[MS2] Ga2AlAs3 in Imm2, No. 44, (010) slab, film thickness 18.1 Å: electron affinity = 4.23 eV
[r2SCAN+D3(BJ)] rhombohedral BiI3 in R-3, No. 148, sheet, 1-layer slab: electron affinity = 3.84 eV
[DFT (PBEsol)] GaAl2Sb3 in P3m1, No. 156, (11-20) slab, film thickness 8.7 Å: electron affinity = 4.16 eV
[DFT-LDA] ordered In0.6Ga0.4P0.2As0.8 in Imm2, No. 44, (100) slab, film thickness 6.3 Å: electron affinity = 4.70 eV